Simulation summary

## diamond cubic Si [Fd-3m], S on Si's site next to Zn on Si's site, in its lowest form at each charge
HSE06 hybrid DFT results
lowest principal elastic dipole moment at charge +1 and E_F = E_v (positive sign: defect expands the lattice): -3.4 eV
P_2 (principal elastic dipole components ordered P_1 ≤ P_2 ≤ P_3, positive = expansive), q = +1, E_F = E_VBM: 3.5 eV
largest principal elastic dipole component, q = +1, Fermi level referenced to and set at the VBM (positive sign for lattice dilation): 3.8 eV

## wurtzite GaN [P63mc], As on N's site next to interstitial Li, in its lowest form at each charge
HSE06 hybrid DFT results
remark: the pair may not be bound; not checked against measurements
lowest principal elastic dipole moment at charge +2 and E_F = E_v (positive sign: defect expands the lattice): 25.6 eV
P_2 (principal elastic dipole components ordered P_1 ≤ P_2 ≤ P_3, positive = expansive), q = +2, E_F = E_VBM: 27.7 eV
largest principal elastic dipole component, q = +2, Fermi level referenced to and set at the VBM (positive sign for lattice dilation): 30.3 eV

## zircon-type ZrSiO4, yttrium–vacancy defect pair (Y_{Zr}–V_{O}), in its lowest form at each charge
r2SCAN meta-GGA results
remark: not checked against measurements
lowest principal elastic dipole moment at charge -1 and E_F = E_v (positive sign: defect expands the lattice): 2.5 eV
P_2 (principal elastic dipole components ordered P_1 ≤ P_2 ≤ P_3, positive = expansive), q = -1, E_F = E_VBM: 7.2 eV
largest principal elastic dipole component, q = -1, Fermi level referenced to and set at the VBM (positive sign for lattice dilation): 8.1 eV

## wurtzite AlN [P63mc], calcium–calcium defect pair (Ca_{Al}–Ca_{Al}), in its lowest form at each charge
r2SCAN meta-GGA results
remark: not checked against measurements
lowest principal elastic dipole moment at charge -1 and E_F = E_v (positive sign: defect expands the lattice): 18.1 eV
P_2 (principal elastic dipole components ordered P_1 ≤ P_2 ≤ P_3, positive = expansive), q = -1, E_F = E_VBM: 39.9 eV
largest principal elastic dipole component, q = -1, Fermi level referenced to and set at the VBM (positive sign for lattice dilation): 41.1 eV

## theta-Al2O3, gallium–hafnium defect pair (Ga_{Al}–Hf_{Al}), in its lowest form at each charge
r2SCAN meta-GGA results
remark: not checked against measurements
lowest principal elastic dipole moment at charge +1 and E_F = E_v (positive sign: defect expands the lattice): 14.4 eV
P_2 (principal elastic dipole components ordered P_1 ≤ P_2 ≤ P_3, positive = expansive), q = +1, E_F = E_VBM: 16.8 eV
largest principal elastic dipole component, q = +1, Fermi level referenced to and set at the VBM (positive sign for lattice dilation): 18.9 eV

## ordered Hf0.5Zr0.5O2 [Pc], carbon–magnesium defect pair (C_{O}–Mg_{Hf}), an ordered alloy, in its lowest form at each charge
HSE06 hybrid DFT results
remark: not checked against measurements
lowest principal elastic dipole moment at charge +2 and E_F = E_v (positive sign: defect expands the lattice): -0.3 eV
P_2 (principal elastic dipole components ordered P_1 ≤ P_2 ≤ P_3, positive = expansive), q = +2, E_F = E_VBM: 6.6 eV
largest principal elastic dipole component, q = +2, Fermi level referenced to and set at the VBM (positive sign for lattice dilation): 11.8 eV

## cubic diamond (C), magnesium–vacancy pair (Mg_{C}–V_{C}), in its lowest form at each charge
HSE06 hybrid DFT results
lowest principal elastic dipole moment at charge -2 and E_F = E_v (positive sign: defect expands the lattice): 1.2 eV
P_2 (principal elastic dipole components ordered P_1 ≤ P_2 ≤ P_3, positive = expansive), q = -2, E_F = E_VBM: 27.6 eV
largest principal elastic dipole component, q = -2, Fermi level referenced to and set at the VBM (positive sign for lattice dilation): 27.6 eV

## cubic GaP, nitrogen–vacancy defect pair (N_{P}–V_{Ga}), in its lowest form at each charge
DD-r²SCAN results
remark: not checked against measurements
lowest principal elastic dipole moment at charge -1 and E_F = E_v (positive sign: defect expands the lattice): -17.3 eV
P_2 (principal elastic dipole components ordered P_1 ≤ P_2 ≤ P_3, positive = expansive), q = -1, E_F = E_VBM: -17.3 eV
largest principal elastic dipole component, q = -1, Fermi level referenced to and set at the VBM (positive sign for lattice dilation): -2.9 eV

## monoclinic ZrO2 [P21/c], Ge on Zr's site next to Ge on Zr's site, in its lowest form at each charge
r2SCAN meta-GGA results
remark: not checked against measurements
lowest principal elastic dipole moment at charge -2 and E_F = E_v (positive sign: defect expands the lattice): -6.1 eV
P_2 (principal elastic dipole components ordered P_1 ≤ P_2 ≤ P_3, positive = expansive), q = -2, E_F = E_VBM: 6.4 eV
largest principal elastic dipole component, q = -2, Fermi level referenced to and set at the VBM (positive sign for lattice dilation): 11.9 eV

## monoclinic HfO2, nitrogen–tin defect pair (N_{O}–Sn_{Hf}), in its lowest form at each charge
r2SCAN meta-GGA results
remark: the supercell may bias an open shell's anisotropy; not checked against measurements
lowest principal elastic dipole moment at charge +2 and E_F = E_v (positive sign: defect expands the lattice): -1.1 eV
P_2 (principal elastic dipole components ordered P_1 ≤ P_2 ≤ P_3, positive = expansive), q = +2, E_F = E_VBM: 4.9 eV
largest principal elastic dipole component, q = +2, Fermi level referenced to and set at the VBM (positive sign for lattice dilation): 10.1 eV

## rutile GeO2 [P42/mnm], N on O's site next to N on O's site, in its lowest form at each charge
DD-r²SCAN results
remark: the supercell may bias an open shell's anisotropy; not checked against measurements
minimum principal component of the elastic dipole tensor for q = 0 (positive = expansive): 5.3 eV
intermediate principal elastic dipole component, charge 0 (sign convention: positive = expansive): 8.7 eV
P_1 in the 0 charge state (elastic dipole principal values ordered P_1 ≥ P_2 ≥ P_3, positive for dilatation of the crystal): 9.3 eV

## 4H-SiC, boron–chlorine defect pair (B_{C}–Cl_{C}), in its lowest form at each charge
DD-r²SCAN results
remark: not checked against measurements
minimum principal component of the elastic dipole tensor for q = 0 (positive = expansive): 21.2 eV
intermediate principal elastic dipole component, charge 0 (sign convention: positive = expansive): 23.5 eV
P_1 in the 0 charge state (elastic dipole principal values ordered P_1 ≥ P_2 ≥ P_3, positive for dilatation of the crystal): 28.2 eV

## diamond-cubic Ge, phosphorus-vacancy complex (P_{Ge}–V_{Ge}), in its lowest form at each charge
HSE06 hybrid DFT results
remark: the spin is unsure
lowest principal elastic dipole moment at charge -1 and E_F = E_v (positive sign: defect expands the lattice): -13.2 eV
P_2 (principal elastic dipole components ordered P_1 ≤ P_2 ≤ P_3, positive = expansive), q = -1, E_F = E_VBM: -13.2 eV
largest principal elastic dipole component, q = -1, Fermi level referenced to and set at the VBM (positive sign for lattice dilation): -1.2 eV

## alpha-quartz SiO2 [P3221], germanium–oxygen defect pair (Ge_{Si}–O_{i}), in its lowest form at each charge
HSE06 hybrid DFT results
remark: not checked against measurements
lowest principal elastic dipole moment at charge -2 and E_F = E_v (positive sign: defect expands the lattice): 0.2 eV
P_2 (principal elastic dipole components ordered P_1 ≤ P_2 ≤ P_3, positive = expansive), q = -2, E_F = E_VBM: 8.9 eV
largest principal elastic dipole component, q = -2, Fermi level referenced to and set at the VBM (positive sign for lattice dilation): 10.9 eV

## zinc-blende GaAs [F-43m], sodium at the gallium position (Na_{Ga}), in its lowest form at each charge
DD-r²SCAN results
lowest principal elastic dipole moment at charge -1 and E_F = E_v (positive sign: defect expands the lattice): 4.3 eV
P_2 (principal elastic dipole components ordered P_1 ≤ P_2 ≤ P_3, positive = expansive), q = -1, E_F = E_VBM: 7.0 eV
largest principal elastic dipole component, q = -1, Fermi level referenced to and set at the VBM (positive sign for lattice dilation): 7.0 eV

## CuAu-I ordered In0.5Ga0.5As [P-4m2], beryllium–silicon defect pair (Be_{Ga}–Si_{In}), an ordered alloy, in its lowest form at each charge
HSE06 hybrid DFT results
remark: not checked against measurements
minimum principal component of the elastic dipole tensor for q = 0 (positive = expansive): -12.6 eV
intermediate principal elastic dipole component, charge 0 (sign convention: positive = expansive): -11.3 eV
P_1 in the 0 charge state (elastic dipole principal values ordered P_1 ≥ P_2 ≥ P_3, positive for dilatation of the crystal): -11.1 eV

## zinc-blende InP [F-43m], Sn on In's site next to a vacancy of In, in its lowest form at each charge
DD-r²SCAN results
lowest principal elastic dipole moment at charge -2 and E_F = E_v (positive sign: defect expands the lattice): -9.6 eV
P_2 (principal elastic dipole components ordered P_1 ≤ P_2 ≤ P_3, positive = expansive), q = -2, E_F = E_VBM: -9.4 eV
largest principal elastic dipole component, q = -2, Fermi level referenced to and set at the VBM (positive sign for lattice dilation): -8.8 eV

## bixbyite In2O3 [Ia-3], tin–fluorine defect pair (Sn_{In}–F_{i}), in its lowest form at each charge
r2SCAN meta-GGA results
remark: not checked against measurements
minimum principal component of the elastic dipole tensor for q = 0 (positive = expansive): 0.6 eV
intermediate principal elastic dipole component, charge 0 (sign convention: positive = expansive): 5.2 eV
P_1 in the 0 charge state (elastic dipole principal values ordered P_1 ≥ P_2 ≥ P_3, positive for dilatation of the crystal): 6.7 eV